Q: What does DFT-PBEsol give for P substituting for O (site 1 of 2) in MnCr2O4 (I41md) (1 in 16)?
A: The calculated E_gap (HOMO-LUMO) is 0.034 eV.

Task: estimate the DFT-PBEsol result for the neutral nitrogen self-interstitial in YGa2N3 (yttrium gallium nitride) (P3m1) (24-atom cell) (remark: doubtful: the moment doesn't fit the electron count, so bands are partly filled on this k-mesh).
Answer: calculated E_gap (HOMO-LUMO) 0.000 eV

Q: What does optB88-vdW give for neutral platinum on the selenium site (next to 3 Pt) in SnPtS2Se2 (P3m1) (24-atom cell)?
A: The calculated E_gap (HOMO-LUMO) is 0.000 eV.

Task: estimate the optB88-vdW result for rock-salt stannous telluride.
Answer: calculated E_gap (HOMO-LUMO) 0.037 eV

Task: estimate the DFT (LDA) result for Mn3Se2Te (P-3m1).
Answer: calculated E_gap (HOMO-LUMO) 0.040 eV

Task: estimate the DFT (LDA) result for hafnium replacing scandium in LiScCoH5 (lithium scandium cobalt hydride) (P4/nmm) (1 in 4).
Answer: calculated E_gap (HOMO-LUMO) 0.000 eV

Task: estimate the LAK result for Te substituting for As (next to 4 In) in In3Ga2As5 (I-4m2) (10% Te).
Answer: calculated E_gap (HOMO-LUMO) 0.000 eV

Task: estimate the HSE03 result for chlorine replacing tellurium (site 4 of 4) in InGa3Te4 (indium gallium telluride) (P3m1) (under +2% of biaxial strain in the (0001) plane, 25% Cl) (remark: doubtful: the step to a band edge, which was taken from another method's bands, may not hold here).
Answer: calculated E_gap (HOMO-LUMO) 0.000 eV